DFT results

gas-phase dissociative ionization e⁻ + In(CH2Ph)Cl2 → In(CH2Ph)Cl⁺ + Cl + 2 e⁻
functional: ωB97M-V//ωB97X-D3(BJ)
remark: not checked against measurements
thermochemical onset at 0 K: 10.62 eV

a-GaZnO (Ga:Zn = 1:2), Zn atom (neighbours O at 1.92, 1.95, 2.00 and 2.12 Å; nearest metal Zn at 2.77 Å; 5.04 Å from the defect) at an O vacancy (charge +1; the missing O was bonded to 1 Ga and 3 Zn; nearest metals Ga at 2.0 Å, Zn at 2.1 Å, Zn at 2.3 Å, Zn at 2.4 Å and Zn at 3.5 Å)
functional: r²SCAN
remark: not checked against measurements; a learned potential made the glass; the isotropic part lacks core polarization; this form is never the stable one in HSE06
contact hyperfine coupling to the Zn-67 nucleus: 17.3 MHz
smallest-magnitude principal component of the zinc-67 hyperfine interaction: 16.5 MHz
intermediate-magnitude principal component of the zinc-67 hyperfine interaction: 16.9 MHz
⁶⁷Zn HFC tensor principal value of greatest magnitude: 18.6 MHz

an adlayer of CN on Ir(211), 1.09 nm² cell
functional: optB88-vdW//rev-vdW-DF2
remark: the surface itself rearranges; may be far too high, as forms that rebuild the surface were set aside
adsorbate formation energy, averaged over all adsorbates at 16.4/nm², with respect to CH4(g), NH3(g) and H2(g): 3.25 eV

a-In–Ga–Zn–O with cation ratio In:Ga:Zn = 5:1:3, O atom (bonded to 4 In at 2.14 to 2.20 Å), defect-free, melt-quenched sample 3
functional: HSE06 on r2SCAN geometries
remark: such values missed their lab check; a learned potential made the glass
¹⁷O quadrupole coupling C_Q (eQV_zz/h): 1.13 MHz

zinc-blende cadmium monosulfide, point defect Sn_Cd
functional: DD-RSH-CAM
remark: a charge may not be stable
zero-phonon line (ZPL) for hole capture at q = +1: 1.92 eV
Franck–Condon relaxation energy on hole trapping by the +1 charge state: 0.69 eV
avg. phonon energy (h⁺ capture at q = +1): 34 meV
S (Huang–Rhys, lower bound) for h⁺ capture at q = +1: 20.6
classical NMP hole-capture barrier (initial charge state +1): 0.55 eV
free-to-bound emission peak (radiative hole capture, initial q = +1): 1.23 eV

the gas-phase dissociative ionization e⁻ + SiCl2(NCMe) → SiCl(NCMe)⁺ + Cl + 2 e⁻, NCMe: acetonitrile
functional: PBE0-D3(BJ)//ωB97X-D3(BJ)
remark: not checked against measurements
thermochemical onset at 0 K: 10.19 eV

thermal ALD of IrSi on Si-terminated IrSi(011) (axes b < a < c) from IrCp(CO)2, then Si2Cl6, then H2, doses: 10 Pa for 2 s then 100 Pa for 10 s then 100 Pa for 10 s, with 5 s purges
functional: a mean-field microkinetic model on RPBE//rev-vdW-DF2 (worse than guessing on published processes)
remark: this model missed its lab check; growth from the precursor alone may be false; the precursor already loosens a ligand as it lands; the model has no sink for the precursor's carbon, so any that stays limits growth; unlimited, CVD-like growth from an endless supply of gas, off the film's composition, with solid C favoured; not yet steady
net GPC (Ir, 400 °C): 0.70 atoms/nm²
net GPC (Si, 400 °C): 0.00 atoms/nm²

4H-carborundum (P63mc, No. 186), nearest-neighbor P_C–F_C pair, 4H polytype, +1 charge state, C1 symmetry
functional: PBEsol at r2SCAN's lattice
bond length r(F–Si) in the defect centre: 1.725 angstrom

two-atom system of uncharged Tc and Ta in free space, lowest-lying state found, central collision (b = 0), energy in the centre-of-mass frame
functional: scalar-relativistic ωB97M-V
remark: not checked against measurements
distance of closest approach at 300 eV: 0.933 angstrom
distance of closest approach at 1000 eV: 0.709 angstrom
distance of closest approach at 3000 eV: 0.523 angstrom

a-InGaO (In:Ga = 3:1), O atom (bonded to 2 In and 1 Ga at 1.89 to 2.11 Å), defect-free, melt-quenched sample 4
functional: LAK on r2SCAN geometries
remark: such values missed their lab check; a learned potential made the glass
¹⁷O quadrupole coupling C_Q (eQV_zz/h): 4.47 MHz

shorted MIM capacitor with a wurtzite Al0.67Sc0.33N(0001) dielectric and Au(111) electrodes, single-domain ordered-alloy slab with 8 cation planes, minority cations forming zigzag chains, fcc gold strained to fit the slab, atomically abrupt interfaces
functional: PBEsol on r2SCAN+rVV10 geometries
remark: not checked against measurements; an electrode reconstructed
through-thickness electric field in the film (positive along P, negative against it): -3.6 MV/cm

gaseous C2F5Br⁺, doublet, cation of: bromopentafluoroethane
functional: ωB97X-D3(BJ)
unpaired spin population on each carbon from Hirshfeld analysis: 0.00
Hirshfeld spin on Br: 0.98

amorphous TiO2 with 4.1 OH per nm², reaction C6H6N* + H2O → aniline + OH* at a full inhibitor layer of aniline (bound by aniline + OH* → C6H6N* + H2O; 2.7 per nm²), 1.46 nm² cell, gas at 10 Pa
functional: transition-state theory on r2SCAN+rVV10
remark: this method missed its lab check on layers' densities and losses; one patch of a glass that a learned potential made
Arrhenius activation energy for desorption of the gaseous product at 250 °C: 0.79 eV
log10 A (s⁻¹) for desorption of the gaseous product at 250 °C: 18.1
log10[k_des(product) (s⁻¹)] at 250 °C: 10.5

two-atom system of uncharged Ne and K in free space, lowest-energy electronic state found
functional: scalar-relativistic r2SCAN
gap from the lowest to the next electron configuration found with the atoms 0.6 Å apart: 0.64 eV
gap from the lowest to the next electron configuration found with the atoms 0.7 Å apart: 0.97 eV
gap from the lowest to the next electron configuration found with the atoms 0.8 Å apart: 0.82 eV
gap from the lowest to the next electron configuration found with the atoms 0.9 Å apart: 0.81 eV
gap from the lowest to the next electron configuration found with the atoms 1 Å apart: 0.91 eV

a free-standing (101) film of 7 cation layers cut from monoclinic (P21/c) ZrO2, bare
functional: r2SCAN+rVV10
remark: not checked against measurements
interlayer spacing between cation layers 1 and 2 (numbered from the surface, averaged over both faces): 1.246 angstrom
interlayer spacing between cation layers 2 and 3 (numbered from the surface, averaged over both faces): 1.978 angstrom
interlayer spacing between cation layers 3 and 4 (numbered from the surface, averaged over both faces): 1.659 angstrom

SiIN(C(CH3)(NCH(CH3)2))(CH(CH3)2) adsorbed on Co/Si-terminated CoSi(100)
functional: rev-vdW-DF2
longest carbon-nitrogen bond length in the adsorbate: 1.49 angstrom
N–Si bond distance in the adsorbate: 1.82 angstrom
Si–I bond distance in the adsorbate: 2.71 angstrom

a-In–Ga–Zn–O with cation ratio In:Ga:Zn = 1:1:2, O atom (bonded to 3 In and 1 Zn; 3.98 Å from the defect) at interstitial H (charge +1; as a hydroxyl; nearest metals Zn at 2.5 Å, Zn at 2.6 Å, In at 2.8 Å, Zn at 2.8 Å and Zn at 2.9 Å)
functional: r²SCAN
remark: such values missed their lab check; a learned potential made the glass
¹⁷O quadrupole coupling C_Q (eQV_zz/h): -2.53 MHz
quadrupole asymmetry parameter η: 0.65

adlayer of acac on Sc/Si-terminated ScSi(010) (axes c < a < b), 1.6 nm² cell, acac: acetylacetonate
functional: r2SCAN+rVV10//rev-vdW-DF2
remark: not checked against measurements; the program warned about an electronic state
adsorbate formation energy, averaged over all adsorbates at 3.8/nm², with respect to CH4(g), H2O(g) and H2(g): 3.12 eV

Co self-adatom on Co(0001) with 25 at.% Ti in the outermost layer
functional: RPBE
remark: the added element's arrangement is assumed
shortest distance to an Co atom at the transition state of the lowest-barrier hop: 2.17 angstrom
transition-state height above the clean surface's topmost atom, for the lowest-barrier hop: 1.56 angstrom
Bader partial charge at the lowest-barrier hop's transition state: -0.14 e
adatom spin moment magnitude (Hirshfeld) at the lowest-barrier hopping saddle point: 1.85 μ_B

TiSi2 (Fddd), interstitial Br, Br takes a site of Si and pushes that atom out, under 1 bar each of HBr and H2, if no compound forms
functional: r²SCAN
remark: not checked against measurements
log10 of the bromine solubility (atoms per host atom) at 100 °C: -66.3
log10 of the bromine solubility (atoms per host atom) at 400 °C: -39.1
log10 of the bromine solubility (atoms per host atom) at 800 °C: -26.4

molybdenum (Mo) (Im-3m, No. 229), Ag impurity on the (110) surface, unreconstructed vicinal (5 4 -1) surface, steps along [1-11], terrace width 11.5 Å, one Ag per 8.1 Å of step length, Ag substituting for a surface-layer Mo atom in the middle of the terrace
functional: GGA-PBEsol
remark: converged only to about 0.04 eV
ΔΦ relative to the clean surface: 0.02 eV

an isolated pair of neutral Sc and As atoms, lowest electronic state found, spin-unrestricted
functional: scalar-relativistic r2SCAN
N↑ − N↓ at 2 Å separation: 0.00
N↑ − N↓ at 2.2 Å separation: 0.00

one Ag atom on free-standing monolayer 1H-TaS2 with O in place of one S of the upper face, where it lands from above
functional: rev-vdW-DF2
QTAIM charge of Ag: 0.53 e
site-projected moment of Ag (Hirshfeld scheme): 0.00 μ_B
total spin moment M_tot: 0 μ_B
closest Ag–S distance: 2.52 angstrom
closest Ag–Ta distance: 3.08 angstrom

a regular O atom near the interface of amorphous Al2O3 on amorphous In3GaZn2O8, 0.1 Å into the amorphous In3GaZn2O8 from interface 1, total charge +1, reaction: O-H → H on another O, sought towards the channel's middle
functional: HSE06 + transition-state theory with a kT/h prefactor
remark: one path at one site in one model; not checked against measurements
log10 of the ZPE-corrected forward rate constant in s⁻¹ at 125 °C: 9.2
log10 of the ZPE-corrected forward rate constant in s⁻¹ at 400 °C: 11.0
log10 kr (s⁻¹, ZPE-corrected, T = 125 °C): 5.2
log10 kr (s⁻¹, ZPE-corrected, T = 400 °C): 8.6